Compound & Theory & Remark & Result \\
\hline
single Mo atom adsorbed on a pseudomorphic Cu bilayer on Ru(0001) & GGA-PBEsol & not checked against measurements; the adatom is metastable, as it's lower once it enters or rearranges the surface; functionals disagree on its spin; the added element's arrangement is assumed & lowest hopping diffusion barrier 0.258 eV; barrier for replacement of a surface-layer atom by the adatom (exchange process) 0.246 eV \\
single Mo atom adsorbed on a pseudomorphic Nb bilayer on W(110) & r²SCAN+rVV10 & not checked against measurements; the added element's arrangement is assumed & lowest hopping diffusion barrier 0.236 eV \\
one adsorbed Mn atom on an Cu(100) substrate & RPBE & the same calculation in r2SCAN+rVV10 missed its lab check on barriers & lowest hopping diffusion barrier 0.409 eV; barrier for replacement of a surface-layer atom by the adatom (exchange process) 0.738 eV \\
a single Co adatom on Co(0001) with a quarter monolayer of N & r²SCAN+rVV10 & not checked against measurements; the added element's arrangement is assumed & lowest hopping diffusion barrier 0.985 eV \\
single Cu atom adsorbed on a pseudomorphic W bilayer on Mo(110) & GGA-PBEsol & not checked against measurements; the added element's arrangement is assumed & lowest hopping diffusion barrier 0.318 eV \\
lone Mo adatom on the Pt-alloyed Ta(110) surface, with Pt in 25% of top-layer sites & RPBE & not checked against measurements; the added element's arrangement is assumed & lowest hopping diffusion barrier 1.322 eV; barrier for replacement of a surface-layer atom by the adatom (exchange process) 1.118 eV \\